Simulation summary

CrNiO4 (C2/m, #12)
functional: PBE+D3(BJ)
mean spacing of the layers: 4.453 Å